- Fe₂MnSnN (space group P4/mmm), Ga_{Sn} defect, 25% Ga: DFT-PBEsol average of the 12 shortest interatomic distances from the doping site 2.627 Å
- ScSCl (space group Pmmn): r2SCAN+D3(BJ) lattice parameter along the a axis 3.676 Å, length of lattice vector b 5.094 Å, c lattice constant 7.333 Å
- GeGa4Se7 (space group Pc), Cl substituting for Se (site 2 of 7), 1 in 28: DFT (LDA) calculated maximum bandgap in the neighbourhood of the Fermi energy 1.251 eV, calculated highest occupied to lowest unoccupied eigenvalue gap 0.000 eV
- ordered Ta₀.₀₆₂₅Nb₀.₉₃₇₅ (space group Cmmm): hybrid DFT (HSE06) average DOS within approximately ±0.4 eV of the Fermi level 1.210 states/eV per atom
- TiTaW₂ (space group F-43m), (110) face, 11.2 Å film: hybrid DFT (HSE06) work function 4.80 eV
- antiperovskite Y₃AlC, N_{C} defect, 1 in 8: DFT-PBEsol ΔE_sub -3.02 eV
- PtNiF₂ (space group R-3m), (11-20) face, 8.4 Å film: r2SCAN+rVV10 average DOS within approximately ±0.2 eV of the Fermi level 0.348 states/eV per atom, spin polarisation near the Fermi level -77.44 %, max. atomic spin moment ms 1.732 μ_B
- K2IrO4 (space group C2/m), (001) surface, 11.6 Å film: DFT-PBEsol average DOS within approximately ±0.2 eV of the Fermi level 0.587 states/eV per atom, spin polarisation near the Fermi level 94.31 %, max. atomic spin moment ms 0.359 μ_B
- Ta2AlC MAX phase (space group P63/mmc): DFT (r2SCAN) lattice parameter along the a axis 3.077 Å, c lattice constant 13.93 Å; vs experiment: a = 3.07, c = 13.8 Å (MAX phase)
- V₃Ru (space group Fm-3m), Va_{Ru}⁰ defect, 32-atom cell, Ru-rich: MS0 (remark: doubtful: it includes the strain energy of another functional's geometry) E_f 4.90 eV
- CsLaTe₂ (space group R3m), (11-20) face, 9.3 Å film: SG4 EA 2.38 eV
- CaLa9Y2 (space group P4/mmm), neutral La vacancy (site 4 of 4), 24-atom cell, from the pure elements: hybrid DFT (HSE06) (remark: doubtful: it includes the strain energy of another functional's geometry) E_f 1.40 eV
- Ag₂InBS₄ (space group I-4), (100) face, 5.5 Å film: HISS calculated Eg^dir 2.547 eV
- β-Ge3N4 (space group P63/m), Se substituting for Ge, 1 in 18: CAM-B3LYP calculated maximum bandgap in the neighbourhood of the Fermi energy 5.187 eV, calculated highest occupied to lowest unoccupied eigenvalue gap 5.187 eV
- Ba₂SrAu₆ (space group P6/mmm), (10-10) face, 21.4 Å film: WC calculated band gap 0.00 eV
- Pd₅Sn₇ (space group I4mm), Oᵢ⁰ defect, 36-atom cell: HLE17 average DOS within approximately ±0.4 eV of the Fermi level 0.371 states/eV per atom
- MgIn4Ga4 (space group I4/mmm), (001) surface, 9.4 Å film: DFT-PBEsol surface energy per unit area 0.47 J/m2
- ordered PbS₀.₂Se₀.₈ (space group I4/m), (110) face, 13.6 Å film: DFT (LDA) EA 4.07 eV
- HgZn₂Te₃ (space group Imm2), (010) face, 19.7 Å film: DFT-PBEsol ionisation energy 4.93 eV
- Pb3SnS2Se2 (space group P4/mmm), (110) surface, 14.9 Å film: rSCAN EA 3.66 eV
- Ta₃NbC₂N₂ (space group P-6m2): HISS average DOS within approximately ±0.4 eV of the Fermi level 0.414 states/eV per atom
- KCrSeTe (space group R3m): DFT-PBEsol effective mass of electrons 0.35 m_0
- Sc4InAl, (11-20) film, about 7 Å thick: DFT-PBEsol work function 3.88 eV
- SrMnP (space group P4/nmm), Re_{Mn} defect, 1 in 8: r2SCAN+rVV10 (remark: doubtful) ΔE_sub -0.85 eV